First-principles data

| Crystal | Symmetry | Theory | Formation energy [eV per atom] |
|---|---|---|---|
| orthorhombic CoSbS | Pbca | r2SCAN+rVV10 | -0.40 |
| Lu2GeO5 | C2/c | r2SCAN+rVV10 | -3.19 |
| Sr2TmInSe5 | Cmc21 | r2SCAN+rVV10 | -1.88 |
| Sb3AsTe6 | P21/m | r2SCAN+rVV10 | -0.06 |